DFT results

Task: estimate the r2SCAN result for a free-standing 0.45 nm diameter [001] nanowire of Ru2Si (space group Pnma) (9 atoms per repeat, as Ru6Si3) (remark: partly reconstructed from the ideal cut; magnetic here, unlike the bulk, perhaps spuriously).
Answer: mean relative bond-length change Δd/d_0 on relaxing the ideal bulk-truncated structure -5.4 % and maximum internuclear distance across the wire 2.8 angstrom

Q: What does r²SCAN+rVV10 give for vacancy-compensated Sc-doped HfO2 (monoclinic, P21/c) with 12.5% Sc on cation sites and 3.12% vacancies on O sites (stress-free, Hf28Sc4O62 SQS supercell, one configuration)?
A: The mean static dielectric constant at fixed strain is 16.8, the lowest principal low-frequency permittivity at constant strain, electronic plus ionic is 14.4, the intermediate principal static dielectric constant at constant strain is 17.5 and the largest principal static dielectric constant at fixed strain is 18.4.

Q: What does transition-state theory on RPBE with PBEsol's prefactor give for a single Cu adatom at a B step (with a triangular microfacet), with Mn in every second site of its edge, of Cu(111) (remark: the same calculation in r2SCAN+rVV10 missed its lab check on barriers; the added element's arrangement is assumed)?
A: The hopping rate per path for step descent at 25 °C is 180000 s⁻¹, the hopping rate per path for step descent at 100 °C is 4.8e+06 s⁻¹, the hopping rate per path for step descent at 250 °C is 2.1e+08 s⁻¹ and the hopping rate per path for step descent at 400 °C is 1.7e+09 s⁻¹.

Task: estimate the LAK on r²SCAN geometries result for heavily doped SiGe (F-43m) with 3.12% substitution of Ge by Pb ([Pb] = 7.3×10²⁰ cm⁻³) (ordered alloy, periodically repeated neutral dopants, lattice constants fixed at the undoped r2SCAN values, no SOC) (remark: not checked against measurements).
Answer: conduction electron group velocity as a fraction of the undoped band's at the filling level for one electron per dopant atom, corrected for folding by the dopant superlattice 1, spectral weight of the unfolded conduction band at the hypothetical E_F for n = N_dopant 96 %, projection of the conduction band onto Pb atoms at the Fermi energy for one electron per dopant atom 2.2 % and percentage contribution of the replaced atom to the undoped conduction band, at the level it would fill to if each dopant gave one electron 1.7 %

Q: What does rev-vdW-DF2//r²SCAN+rVV10 give for the reaction W(CO)5* → W(CO)4* + CO* (further dissociation; following W(CO)6 → W(CO)5* + CO*; the grafted W is bonded to four Rh of the surface) on Rh(111) clean surface (0.99 nm² simulation cell) (remark: not checked against measurements; its electronic state is in doubt; r2SCAN+rVV10's magnetism here may be an artefact; the reference surface isn't in its lowest form)?
A: The reaction energy ΔE is -0.63 eV.

Q: What does ωB97X-D3(BJ) give for the pre-reaction complex of the gas-phase oxidative addition MoI4 + SiH4 → MoH(SiH3)I4 (spin multiplicity 3)?
A: The Si–H distance (bond broken in the reaction) is 1.48 angstrom, the Si–H Mayer BO (bond cleaved in the reaction) is 0.94, the Mo-Si bond distance (bond that forms during the reaction) is 4.42 angstrom, the MBO of the Mo–Si bond that forms in the reaction is 0.00, the Mo-H bond distance (bond that forms during the reaction) is 3.45 angstrom and the MBO of the Mo–H bond that forms in the reaction is 0.00.

Q: What does r2SCAN give for a fluorine interstitial (F_i) in monoclinic zirconia (total magnetization (μB): 1 for q = 0, 0 for q = -1, metastable minimum for q = 0) (remark: such values missed their lab check)?
A: The 1D effective phonon energy ħΩ, charge 0, 0/-1 CCD is 35 meV, the Franck–Condon energy E_FC in final charge state -1, from the ground-state geometry of initial charge state 0 is 1.47 eV, the electron–phonon coupling strength (Huang–Rhys factor) in charge state -1, from the geometry of charge state 0 is 34, the 1D effective phonon energy ħΩ, charge -1, 0/-1 CCD is 39 meV and the emission FWHM at 0 K for electron capture in charge state 0 is 0.64 eV.

Task: estimate the rev-vdW-DF2//r²SCAN+rVV10 result for the reaction HfCl4 → HfCl3* + Cl* on bare TiSi2 (C54) (001) (1.57 nm² periodic slab model) (remark: r2SCAN+rVV10 missed its lab check on barriers; an unconfirmed saddle; other bonds change too; the saddle may be that of another motion; the slab has a lower form).
Answer: barrier height measured from the adsorbed state 0.07 eV and apparent activation energy relative to the separated reactants -3.22 eV

Task: estimate the RPBE//r²SCAN+rVV10 result for the reaction N-AlMeCl* + NH2 → N-AlCl(CH2)* + NH3 (hydrogen abstraction by a radical; following N-H* + AlMe2Cl → N-AlMeCl* + CH4; the grafted Al is bonded to one N and one NH2 of the surface) on NH2/H-terminated AlN(10-10) (one NH2 per surface Al, one H per surface N) (computational cell spanning 0.93 nm^2) (remark: not checked against measurements; no other adsorption site was searched).
Answer: binding energy of the reactant to the surface (negative if bound) -0.01 eV

Q: What does PBEsol on r²SCAN geometries give for Fe on Sc's site at the coherent twin boundary on (111) in Al3Sc (space group Pm-3m) (remark: not checked against measurements; the reference site may not be converged)?
A: The ΔE_seg (site adjacent to the fault plane, nearest position, negative = segregation favored) is -0.012 eV and the segregation energy at the lowest-energy site near the fault (negative = bound) is -0.200 eV.

Q: What does PBE0-D3(BJ) on r²SCAN+rVV10 geometries give for the reaction Si-O + HBr → Si-Br + H-O of one molecule with one Si-O bond in hybrid organosilica glass (SiCOH) with CH2 substituted for one in four bridging oxygens (simulation cell Si32C16O48H32) (site selected for a low-energy activated complex, Si–O distance 1.64 Å, first shell of 3 O and 1 C for the attacked Si and 2 Si for the leaving O, Si–O–Si = 135°) (remark: barely checked against measurements; the glass is a bond-switching model; probably about 0.2 eV too low, to judge by coupled cluster on molecules)?
A: The energy of the transition state with respect to the separated reactants (free molecule and glass) is 0.93 eV and the transition-state energy above the molecule's lowest state beside the bond is 1.08 eV.

Q: What does r²SCAN-D4//ωB97X-D3(BJ) give for the gas-phase dissociation tBuCOOH → (CH3)2CC(O)OH + CH3 (parent molecule: pivalic acid) (remark: not checked against measurements)?
A: The bond dissociation energy at 0 K is 2.86 eV.

Task: estimate the r²SCAN+rVV10 result for an O atom (in CO; bonded to C; one of 2 alike) of reacted W(CO)6 (split into C4O4W (on Al and Ru) and 2 × CO (on Ru)) on bare RuAl(110) surface (surface coverage 1.00 nm⁻²) (remark: other products may be lower).
Answer: d_O-C 1.15 angstrom and vertical offset Δz from the highest non-H atom of the pre-adsorption surface 3.1 angstrom

Q: What does r2SCAN give for an O atom (bonded to 2 In and 1 Zn; 2.81 Å from the defect) at an O vacancy holding one H (charge -1; as H on metal; the missing O was bonded to 1 In, 1 Ga and 1 Zn; nearest metals Zn at 2.0 Å, In at 2.1 Å, Ga at 2.2 Å, Ga at 2.6 Å and Ga at 2.9 Å) in amorphous InGaZnO4 (remark: such values missed their lab check; a learned potential made the glass; it may ionize in a larger cell; metals trap two of the electrons, and in HSE06 such forms are almost never as stable as charge +1)?
A: The NQCC C_Q for ¹⁷O is 5.41 MHz and the quadrupole asymmetry parameter η is 0.60.

Q: What does r²SCAN+rVV10 give for the reaction Nb-O + H2O → Nb-OH + H-O of one molecule with one Nb-O bond in non-crystalline Nb2O5 (for one representative 2 Å Nb–O bond, attacked Nb coordinated by 6 O, leaving O by 2 Nb, Nb–O–Nb angle 163°) (remark: a learned potential made the glass; other bonds change too)?
A: The ΔZPE of the pre-reaction complex (vs. free molecule + bare glass) is 0.12 eV.

Q: What does PBEsol with a finer k-mesh on r²SCAN+rVV10 geometries give for a zero-bias MIM junction of FE Hf0.5Zr0.5O2(001) (Pca2_1) with Mo(110) on both sides (8 cation planes thick, ordered alloy, bcc Mo strained to fit the film, single domain, polarization counted from cubic fluorite, with Si in place of all the outermost cations at its top interface) (remark: not checked against measurements; an interface reacted)?
A: The E_up − E_down per unit area is 0.14 J/m2.

Q: What does PBE0-D3(BJ)/SMD//B3LYP-D4 give for the Si–H bond-breaking reaction of the model silicon cluster SiH(SiH3)2-H with OH⁻ in water (1 further explicit water, etchant at 1 mol/L, associative path) (remark: this method missed its lab check; the change with temperature is unreliable; with so few waters the separated reactants lie too high, so the etchant seems too reactive)?
A: The log10 of the Eyring rate constant per bond (s⁻¹) at 80 °C and 1 M etchant is 5.6.

Q: What does r²SCAN+rVV10 give for F-bearing a-HfO2 in a rearranged geometry after 1:2 exchange of O for F at 5.0 O sites/nm² (in-plane supercell area: 1.20 nm2) (remark: a rebuilt layer, which a real surface needn't reach; one patch of a glass that a learned potential made)?
A: The ⟨q_Bader⟩ before modification, surface Hf sites taking up 1 added F is 2.72 e, the post-modification mean Bader charge of surface Hf bound to 1 added F is 2.76 e, the average length of intact back bonds to F and O before modification, for surface Hf that bonds to 1 added F is 2.153 angstrom and the avg. length of intact Hf–F/Hf–O back bonds, after modification, surface Hf with 1 added F is 2.138 angstrom.

Q: What does DD-RSH-CAM give for substitutional zinc on the yttrium site (Zn_Y) in cubic yttrium oxide (space group Ia-3) (24d site, 6-fold O coordination, mean distance 2.28 Å) (remark: a charge may not be stable; the carriers may be the host's own; the host's gap may be too wide; this method missed its lab check)?
A: The ε(1+/2+) − E_v is 2.04 eV, the E_c − ε(1+/2+) is 5.04 eV, the ε(0/1+) − E_v is 2.20 eV and the E_c − ε(0/1+) is 4.88 eV.

Task: estimate the HSE06 on r²SCAN+rVV10 geometries result for rock salt GaN with Sc on 45.8% of the cation sites (stress-free, one quasi-random Ga26Sc22N48 cell) (remark: the same calculation in r2SCAN+rVV10 missed its lab check).
Answer: energy above the wurtzite phase 241.8 meV per formula unit

Task: estimate the harmonic transition-state theory on r²SCAN+rVV10//rev-vdW-DF2 result for the elementary step SiH2N(CH3)2* → SiHN(CH3)2* + H* on the Ni-terminated (100) surface of δ-Ni2Si (axes b < a < c) (remark: the same calculation in rev-vdW-DF2 missed its lab check on barriers).
Answer: log10 of the forward rate constant in s⁻¹ at 200 °C 10.3, log10 of the forward rate constant in s⁻¹ at 300 °C 11.0, log10 of the forward rate constant in s⁻¹ at 400 °C 11.4 and log10 of the reverse rate constant in s⁻¹ at 300 °C, per site at unit coverages 13.1

Q: What does ωB97M-V//ωB97X-D3(BJ) give for the gas-phase dissociative electron attachment e⁻ + InMe2(Me-amd) → InMe2 + Me-amd⁻ (Me-amd: N,N'-dimethylacetamidinato) (remark: not checked against measurements)?
A: The thermochemical reaction threshold ΔE(0 K) is 1.96 eV.

Q: What does r²SCAN+rVV10 give for monoclinic (P21/c) HfO2 with Gd on 6.25% of the cation sites and compensating vacancies on 1.56% of the O sites (clamped to the polar phase's (111) plane at +3% biaxial strain, in its own lowest orientation, one quasi-random Hf30Gd2O63 cell) (remark: not checked against measurements)?
A: The shortest axis of the pseudocubic unit cell is 4.996 angstrom, the median of the three pseudocubic lattice parameters is 5.154 angstrom and the longest pseudocubic lattice constant is 5.329 angstrom.

Q: What does PBEsol give for interstitial Ge in MgO (space group Fm-3m) (in the lowest form on its migration path) (remark: not checked against measurements)?
A: The V_rel (q = +2, E_F = VBM) is 31.1 Å3 and the relaxation volume at charge +2, Fermi level at the bottom of the conduction band is 50.6 Å3.